{"formula": "Co3SbTe3Ti3", "sg": "R3m", "case": "orbitals: Co Sb Te Ti", "xc": "r2SCAN+rVV10", "share of Sb p at the bottom of a free layer's empty states [%]": 6, "share of Te s at the bottom of a free layer's empty states [%]": 0.0, "share of Te p at the bottom of a free layer's empty states [%]": 5, "share of Ti s at the bottom of a free layer's empty states [%]": 0.0, "share of Ti d at the bottom of a free layer's empty states [%]": 47}